Simulation summary

r²SCAN predicts that Cu2AgFrTe2 (C2/m) has a formation energy per atom of -0.3 eV atom⁻¹. PET-OMAD-S (machine-learned potential) gives Ti2GeN (R-3m) a formation energy per atom of -1.3 eV atom⁻¹. HSE06 gives Al5CuRu4 (P-6m2) a formation energy per atom of -0.5 eV atom⁻¹. LDA gives SnCu2BeSe2S2 (C2) a formation energy per atom of -0.5 eV atom⁻¹. GAM gives TiZrSi2O8 (C222) a formation energy per atom of -2.4 eV atom⁻¹. vdW-DF2 predicts that Ga2B2N3Sb (R3m) has a formation energy per atom of 0.1 eV atom⁻¹. MS1 gives NbTa3AsN3 (Cm) (remark: doubtful: it includes the strain energy of another functional's geometry) a formation energy per atom of -0.7 eV atom⁻¹. MS-PBEl gives Ba6SSe3Te2 (C2/m) (remark: doubtful: it includes the strain energy of another functional's geometry) a formation energy per atom of -2.1 eV atom⁻¹. HSE06 predicts that Zn2CuTa (P4/mmm) has a formation energy per atom of -0.1 eV atom⁻¹. HSE06 gives ordered NaBr0.5Cl0.5 (Cmmm) a formation energy per atom of -1.8 eV atom⁻¹. SCAN gives AlAuZr (F-43m) (remark: doubtful: it includes the strain energy of another functional's geometry) a formation energy per atom of -0.9 eV atom⁻¹. PET-MAD-S 1.6 (machine-learned potential) gives B4N3P (Cm) a formation energy per atom of -0.7 eV atom⁻¹. PBEsol gives CuCoMo6 (Pm-3) a formation energy per atom of 0.1 eV atom⁻¹. MACE-MPA-0 (machine-learned potential) predicts that Th4Si3GeSe4 (C2/m) has a formation energy per atom of -1.2 eV atom⁻¹. r²SCAN predicts that NaIF2 (P63/mmc) has a formation energy per atom of -1.9 eV atom⁻¹. TM predicts that IrSrNaH6 (P3m1) has a formation energy per atom of -0.5 eV atom⁻¹.